Relaxed structures from a DFT study of these cases:
- tris(dimethylamino)silane adsorbed on a full inhibitor layer of (dimethylamino)trimethylsilane (bound by SiMe3(NMe2) + H* → SiC3H9* + C2H7N; 0.7 per nm²) on methylated amorphous SiO2 (a model of SiOCH), with 2.8 Si-CH3 and 1.4 OH per nm²
- the reaction O-[C3H9Si]* + SiH(NMe2)3 → O-SiH(NMe2)2* + [C3H9Si]NMe2 (SiH(NMe2)3 = tris(dimethylamino)silane) at a full inhibitor layer of (dimethylamino)trimethylsilane (bound by SiMe3(NMe2) + H* → SiC3H9* + C2H7N; 0.7 per nm²) on methylated amorphous SiO2 (a model of SiOCH), with 2.8 Si-CH3 and 1.4 OH per nm²
- the reaction O-H* + SiH(NMe2)3 → O-SiH(NMe2)2* + HNMe2 (SiH(NMe2)3 = tris(dimethylamino)silane) at a full inhibitor layer of (dimethylamino)trimethylsilane (bound by SiMe3(NMe2) + H* → SiC3H9* + C2H7N; 0.7 per nm²) on methylated amorphous SiO2 (a model of SiOCH), with 2.8 Si-CH3 and 1.4 OH per nm²

They can include metastable forms and reference structures, such as a clean host or a free molecule. Learned potentials proposed many of the starting structures, and made any amorphous part.

A slab (C11H40N2O56Si31), relaxed in r2SCAN+rVV10 with the first 34 atoms held:
140
Lattice="12.0481 0 0 -0.1842 12.0409 0 0 0 30" pbc="T T F"
H 6.495 8.504 6
H 1.397 2.37 6.221
H 5.891 4.253 6.189
H 11.44 11.547 6.235
O 0.269 11.591 6.618
O 0.771 2.226 6.933
O 8.161 3.645 7.092
H 10.633 4.226 7.212
Si 6.606 3.958 7.436
Si 6.571 8.685 7.449
Si 0.771 0.764 7.654
O 7.192 10.182 7.744
H 2.94 4.14 7.884
Si 9.444 3.98 8.027
O 5.941 2.668 8.148
O 7.549 7.546 8.092
O 5.076 8.57 8.086
O 2.237 0.405 8.21
O 6.488 5.182 8.481
O 9.145 0.083 8.704
O 11.695 0.874 8.784
O 9.067 5.368 8.81
O 3.884 10.753 8.875
O 9.703 2.679 8.951
Si 7.654 6.183 8.968
Si 7.948 10.878 9.001
Si 3.326 0.06 9.346
Si 10.2 1.178 9.301
Si 4.285 9.267 9.312
O 8.806 9.659 9.647
O 2.968 8.441 9.835
O 6.863 11.426 10.101
O 5.329 9.28 10.562
O 2.308 11.819 10.685
Si 3.028 4.286 9.321
O 3.046 5.883 9.449
O 4.472 1.16 9.663
Si 5.366 2.511 9.659
O 4.388 3.74 9.994
O 1.816 3.557 10.117
O 7.325 6.368 10.551
Si 2.865 7.014 10.553
O 6.555 2.639 10.754
O 10.356 1.098 10.904
O 1.403 6.763 11.217
Si 9.181 9.48 11.213
O 11.762 3.273 11.542
Si 1.33 3.287 11.639
O 4.126 7.04 11.584
O 9.007 7.945 11.628
O 10.655 10 11.55
O 9.068 3.2 11.72
Si 7.092 11.503 11.726
Si 10.468 2.38 11.9
Si 4.988 8.392 11.923
O 7.941 0.89 12.028
Si 7.628 2.472 11.953
Si 7.7 7.047 11.967
Si 1.964 0.261 12.122
O 8.15 10.352 12.099
O 1.957 1.894 12.217
O 0.273 11.809 12.335
O 6.426 7.933 12.499
O 1.788 4.551 12.582
Si 1.197 6.074 12.67
O 5.888 11.334 12.804
O 4.053 9.238 12.934
Si 11.381 10.617 12.852
O 8.114 6.091 13.204
O 2.652 11.524 13.233
O 11.745 5.986 13.283
O 10.708 1.886 13.412
O 7.128 2.899 13.427
O 0.174 9.367 13.458
O 1.923 7.162 13.652
H 10.092 8.382 13.914
O 10.36 11.311 13.921
H 8.476 9.057 14.031
Si 3.317 10.243 13.971
Si 1.096 8.387 14.371
Si 10.231 0.779 14.491
C 9.183 8.396 14.514
Si 5.843 11.463 14.466
Si 8.626 6.655 14.667
O 8.661 1.049 14.752
Si 7.336 2.018 14.799
O 6.076 0.991 14.865
Si 11.541 6.077 14.928
O 2.262 9.396 14.892
H 1.614 1.797 15.047
O 4.405 10.882 14.958
O 9.96 5.857 15.195
H 8.087 10.694 15.267
O 0.082 7.581 15.371
H 6.841 9.435 15.415
H 0.027 3.783 15.549
H 9.441 8.809 15.489
C 7.04 10.505 15.469
H 1.488 4.785 15.586
H 5.177 7.427 15.603
O 7.444 6.413 15.745
H 2.512 0.481 15.798
C 0.421 4.765 15.819
O 11.017 1.006 15.864
C 1.829 1.308 16.001
H 8.274 3.76 16.222
C 7.395 3.114 16.256
H 6.516 3.757 16.29
H -0.032 10.364 16.364
H 4.533 8.842 16.453
H 6.827 10.817 16.498
H 2.373 2.031 16.614
C 4.868 7.807 16.577
Si 0.265 0.745 16.855
H 0.311 4.892 16.898
H 4.002 7.219 16.917
H 7.434 2.529 17.176
C 0.125 10.967 17.262
Si 7.287 6.681 17.365
N 5.968 7.749 17.524
H 9.907 8.967 17.658
H 1.082 10.668 17.696
H 8.176 9.342 17.757
H 7.119 5.348 17.989
H 11.384 10.711 17.972
H 10.642 6.635 18.096
N 8.652 7.342 18.146
H 11.957 2.808 18.171
C 8.977 8.751 18.2
C 11.997 1.741 18.396
H 9.427 5.447 18.6
C 9.711 6.499 18.663
H 5.372 9.383 18.705
C 5.623 8.32 18.81
H 11.049 1.459 18.858
H 0.741 1.586 19.132
H 9.119 9.082 19.239
H 4.754 7.82 19.262
H 6.461 8.235 19.504
H 9.924 6.734 19.713

A slab (C7H28O56Si30), relaxed in r2SCAN+rVV10 with the first 34 atoms held:
121
Lattice="12.0481 0 0 -0.1842 12.0409 0 0 0 27.5" pbc="T T F"
H 6.495 8.504 6
H 1.397 2.37 6.221
H 5.891 4.253 6.189
H 11.44 11.547 6.235
O 0.269 11.591 6.618
O 0.771 2.226 6.933
O 8.161 3.645 7.092
H 10.633 4.226 7.212
Si 6.606 3.958 7.436
Si 6.571 8.685 7.449
Si 0.771 0.764 7.654
O 7.192 10.182 7.743
H 2.94 4.14 7.884
Si 9.444 3.98 8.027
O 5.941 2.668 8.148
O 7.549 7.546 8.092
O 5.076 8.57 8.086
O 2.237 0.405 8.21
O 6.488 5.182 8.481
O 9.145 0.083 8.704
O 11.695 0.874 8.784
O 9.067 5.368 8.81
O 3.884 10.753 8.875
O 9.703 2.679 8.951
Si 7.654 6.183 8.968
Si 7.948 10.878 9
Si 3.326 0.06 9.347
Si 10.2 1.178 9.301
Si 4.285 9.267 9.312
O 8.806 9.659 9.647
O 2.968 8.441 9.835
O 6.863 11.426 10.101
O 5.329 9.28 10.562
O 2.308 11.819 10.685
Si 3.016 4.299 9.331
O 3.011 5.894 9.468
O 4.473 1.164 9.663
Si 5.368 2.515 9.67
O 4.385 3.746 9.989
O 1.804 3.601 10.154
O 7.304 6.465 10.515
Si 2.849 7.023 10.581
O 6.538 2.63 10.809
O 10.324 1.086 10.904
Si 9.201 9.483 11.213
O 1.408 6.789 11.291
O 11.729 3.256 11.542
O 10.678 10.032 11.48
O 4.135 7.032 11.583
Si 1.299 3.315 11.669
O 9.02 7.968 11.719
Si 7.091 11.468 11.715
Si 10.47 2.328 11.933
O 9.044 3.153 11.876
Si 7.675 7.092 11.95
Si 4.97 8.4 11.917
Si 7.58 2.413 12.037
Si 2.004 0.296 12.13
O 7.932 0.848 12.058
O 8.173 10.351 12.097
O 1.971 1.929 12.216
O 0.313 11.839 12.332
O 6.41 7.965 12.517
O 1.681 4.573 12.65
O 5.862 11.27 12.746
Si 1.154 6.121 12.755
Si 11.432 10.611 12.785
O 3.98 9.248 12.869
O 7.999 5.959 13.029
O 0.282 9.362 13.278
O 2.734 11.613 13.257
O 10.77 1.815 13.421
O 11.693 6.131 13.357
O 7.073 2.76 13.539
H 9.219 3.89 13.743
O 1.927 7.17 13.743
O 10.407 11.241 13.888
Si 3.356 10.279 13.955
Si 1.132 8.481 14.34
Si 5.96 11.251 14.412
Si 10.326 0.7 14.512
O 9.176 4.285 14.624
Si 8.496 5.773 14.57
H 7.055 9.117 14.699
H 8.27 10.387 14.735
O 8.77 1.001 14.816
O 6.219 0.732 14.932
Si 7.381 1.861 14.906
Si 11.289 6.497 14.931
O 9.698 6.82 14.947
O 2.266 9.497 14.877
O 4.524 10.721 14.951
C 7.264 10.128 15.052
H 2.232 1.062 15.286
H 6.231 5.443 15.431
O 0.05 7.869 15.375
H 1.599 2.669 15.647
C 7.092 6.045 15.721
H 6.796 7.096 15.681
O 11.173 0.872 15.844
H 11.414 4.19 15.769
C 1.848 1.7 16.085
H 0.856 5.1 16.109
C 11.813 5.156 16.076
H 7.224 10.125 16.144
C 7.25 2.764 16.497
H 6.329 3.346 16.551
H 8.099 3.413 16.691
H 0.923 10.622 16.662
H 2.665 1.854 16.795
H 7.352 5.813 16.754
Si 0.373 0.933 16.924
H 11.466 5.37 17.09
H 7.202 2.004 17.281
C 0.564 11.242 17.484
H 11.727 10.762 17.909
H 11.594 2.983 18.04
H 1.344 11.243 18.251
C 11.836 1.967 18.356
H 10.94 1.532 18.805
H 0.552 2.032 19.135

A slab (C13H47N3O56Si31), relaxed in r2SCAN+rVV10 with the first 34 atoms held:
150
Lattice="12.0481 0 0 -0.1842 12.0409 0 0 0 30" pbc="T T F"
H 6.495 8.504 6
H 1.397 2.37 6.221
H 5.891 4.253 6.189
H 11.44 11.547 6.236
O 0.269 11.591 6.618
O 0.771 2.226 6.933
O 8.161 3.645 7.092
H 10.633 4.226 7.212
Si 6.606 3.958 7.436
Si 6.571 8.685 7.449
Si 0.771 0.764 7.654
O 7.192 10.182 7.744
H 2.94 4.14 7.884
Si 9.444 3.98 8.027
O 5.941 2.668 8.148
O 7.549 7.546 8.092
O 5.076 8.57 8.086
O 2.237 0.405 8.21
O 6.488 5.182 8.481
O 9.145 0.083 8.704
O 11.695 0.874 8.784
O 9.067 5.368 8.81
O 3.884 10.753 8.875
O 9.703 2.679 8.951
Si 7.654 6.183 8.968
Si 7.948 10.878 9.001
Si 3.326 0.06 9.346
Si 10.2 1.178 9.301
Si 4.285 9.267 9.312
O 8.806 9.659 9.647
O 2.968 8.441 9.835
O 6.863 11.426 10.101
O 5.329 9.28 10.562
O 2.308 11.819 10.685
Si 3.015 4.294 9.329
O 3.019 5.89 9.454
O 4.474 1.162 9.663
Si 5.365 2.514 9.665
O 4.381 3.741 9.993
O 1.801 3.597 10.151
O 7.31 6.462 10.518
Si 2.853 7.017 10.567
O 6.549 2.631 10.785
O 10.326 1.093 10.908
Si 9.202 9.488 11.216
O 1.406 6.779 11.265
O 10.673 10.046 11.501
O 11.732 3.255 11.557
O 4.139 7.022 11.57
Si 1.305 3.31 11.67
O 9.021 7.974 11.72
Si 7.087 11.467 11.712
Si 10.471 2.329 11.947
O 9.041 3.149 11.896
Si 4.968 8.392 11.911
Si 7.57 2.415 12.026
Si 7.678 7.094 11.951
Si 2.012 0.288 12.138
O 7.921 0.849 12.06
O 8.17 10.353 12.098
O 1.973 1.923 12.216
O 0.325 11.823 12.361
O 6.407 7.961 12.516
O 1.699 4.572 12.639
Si 1.162 6.118 12.732
O 5.851 11.259 12.731
Si 11.414 10.621 12.817
O 3.967 9.233 12.855
O 8.012 5.974 13.041
O 11.703 6.117 13.336
O 2.753 11.61 13.26
O 10.773 1.826 13.444
O 0.215 9.355 13.351
O 7.011 2.775 13.503
O 1.932 7.18 13.707
H 9.169 3.884 13.767
Si 3.356 10.263 13.948
O 10.382 11.276 13.903
Si 1.129 8.463 14.352
Si 5.961 11.244 14.395
Si 10.266 0.729 14.523
Si 8.497 5.787 14.586
H 7.117 9.144 14.634
O 9.113 4.272 14.651
H 8.295 10.447 14.736
O 8.707 1.057 14.786
O 6.173 0.729 14.904
Si 7.302 1.891 14.88
Si 11.321 6.437 14.924
O 2.262 9.489 14.872
O 4.541 10.672 14.943
O 9.736 6.789 14.964
C 7.292 10.148 15.025
H 6.202 5.615 15.427
O 0.105 7.783 15.403
H 11.408 4.103 15.667
C 7.108 6.136 15.736
H 6.899 7.208 15.725
H 3.638 0.737 15.94
O 11.063 0.893 15.914
H 0.881 4.957 15.994
C 11.839 5.045 16.004
H 7.239 10.113 16.115
C 7.091 2.837 16.436
H 6.208 3.475 16.371
H 11.485 10.311 16.367
H 10.134 9.183 16.518
H 7.954 3.444 16.691
H 2.383 1.59 16.845
H 4.055 2.18 16.837
H 7.341 5.856 16.764
C 3.432 1.285 16.86
H 11.532 5.217 17.038
C 10.745 9.911 17.062
H 6.918 2.115 17.236
H 0.286 2.765 17.445
H 2.715 10.137 17.368
H 5.625 11.126 17.412
Si 10.555 0.574 17.455
N 9.919 10.981 17.589
H 9.33 1.372 17.731
H 11.287 9.376 17.854
H 8.267 9.776 18.078
H 1.423 11.047 18.158
Si 3.767 0.181 18.326
C 2.464 10.731 18.251
C 5.366 11.633 18.343
H 6.25 0.42 18.482
N 11.847 1.012 18.488
C 0.283 2.383 18.466
C 8.924 10.527 18.535
H 1.305 2.42 18.851
H 8.3 11.359 18.864
H 3.765 2.979 18.953
H 11.711 3.053 19.084
H 2.554 10.078 19.121
H 5.532 10.925 19.161
H 9.379 10.065 19.423
C 11.914 0.428 19.819
N 3.432 1.08 19.785
H 11.398 11.43 19.793
C 3.873 2.456 19.903
H 0.901 0.451 20.172
H 4.925 2.543 20.223
H 11.294 0.971 20.549
H 3.265 2.988 20.646
H 3.008 11.398 20.963
C 3.531 0.39 21.057
H 4.56 0.375 21.453
H 2.901 0.879 21.81

A slab (C8H32N2O56Si30), relaxed in r2SCAN+rVV10 with the first 34 atoms held:
128
Lattice="12.0481 0 0 -0.1842 12.0409 0 0 0 30" pbc="T T F"
H 6.495 8.504 6
H 1.397 2.37 6.221
H 5.891 4.253 6.189
H 11.44 11.547 6.235
O 0.269 11.591 6.618
O 0.771 2.226 6.933
O 8.161 3.645 7.092
H 10.633 4.226 7.212
Si 6.606 3.958 7.436
Si 6.571 8.685 7.449
Si 0.771 0.764 7.654
O 7.192 10.182 7.744
H 2.94 4.14 7.884
Si 9.444 3.98 8.027
O 5.941 2.668 8.148
O 7.549 7.546 8.092
O 5.076 8.57 8.086
O 2.237 0.405 8.21
O 6.488 5.182 8.481
O 9.145 0.083 8.704
O 11.695 0.874 8.784
O 9.067 5.368 8.81
O 3.884 10.753 8.875
O 9.703 2.679 8.951
Si 7.654 6.183 8.968
Si 7.948 10.878 9.001
Si 3.326 0.06 9.346
Si 10.2 1.178 9.301
Si 4.285 9.267 9.312
O 8.806 9.659 9.647
O 2.968 8.441 9.835
O 6.863 11.426 10.101
O 5.329 9.28 10.562
O 2.308 11.819 10.685
Si 3.018 4.301 9.329
O 3.02 5.895 9.465
O 4.473 1.163 9.662
Si 5.367 2.514 9.669
O 4.383 3.744 9.99
O 1.8 3.606 10.145
O 7.306 6.463 10.516
Si 2.851 7.023 10.579
O 6.535 2.626 10.81
O 10.325 1.089 10.903
Si 9.198 9.485 11.216
O 1.407 6.786 11.284
O 11.726 3.264 11.533
O 10.671 10.039 11.497
O 4.133 7.034 11.586
Si 1.298 3.317 11.659
O 9.019 7.969 11.719
Si 7.089 11.471 11.715
Si 10.465 2.338 11.922
O 9.038 3.16 11.865
Si 4.97 8.401 11.919
Si 7.578 2.413 12.036
Si 7.676 7.091 11.951
Si 2.001 0.294 12.13
O 7.937 0.848 12.06
O 8.165 10.348 12.099
O 1.967 1.929 12.2
O 0.311 11.837 12.338
O 6.41 7.963 12.517
O 1.687 4.57 12.644
Si 1.157 6.118 12.748
O 5.858 11.282 12.745
Si 11.427 10.617 12.802
O 3.985 9.25 12.874
O 8.004 5.963 13.034
O 0.264 9.362 13.303
O 2.733 11.611 13.254
O 10.76 1.831 13.412
O 11.698 6.118 13.354
O 7.072 2.759 13.538
H 9.217 3.888 13.744
O 1.929 7.173 13.731
O 10.407 11.258 13.905
Si 3.352 10.28 13.957
Si 1.132 8.475 14.347
Si 5.958 11.259 14.411
Si 10.329 0.723 14.513
O 9.164 4.275 14.627
Si 8.5 5.77 14.575
H 7.061 9.126 14.688
H 8.269 10.402 14.736
O 8.775 1.016 14.836
O 6.22 0.738 14.938
Si 7.38 1.871 14.912
H 1.207 2.139 14.891
Si 11.302 6.467 14.935
O 2.268 9.49 14.88
H 2.875 1.557 15.003
O 9.713 6.803 14.957
C 7.263 10.136 15.048
O 4.521 10.731 14.953
H 6.227 5.47 15.431
O 0.067 7.835 15.384
C 2.049 2 15.569
H 11.434 4.145 15.737
C 7.099 6.056 15.726
H 6.82 7.111 15.696
O 11.221 0.938 15.81
H 2.38 2.992 15.91
H 0.873 5.054 16.08
C 11.829 5.109 16.057
H 7.221 10.128 16.14
C 7.237 2.776 16.501
H 6.325 3.371 16.543
N 1.68 1.141 16.68
H 8.092 3.413 16.707
H 7.353 5.81 16.758
H 1.07 10.479 16.922
H 3.616 0.408 17.026
H 11.49 5.297 17.079
Si 0.061 0.943 17.188
H 7.169 2.017 17.284
H 11.626 9.619 17.34
C 2.798 0.893 17.572
C 0.338 10.316 17.714
H 3.192 1.826 18.003
H 11.526 2.027 18.02
N 11.805 11.578 18.131
H 2.494 0.241 18.39
H 0.852 9.83 18.553
H 10.003 10.78 18.904
C 10.836 11.434 19.196
H 10.609 0.365 19.472
H 11.302 10.997 20.088
